Calculated properties

HSE06 predicts that Al2AsP (space group R3m) has a theoretical smallest direct gap of 3.002 eV.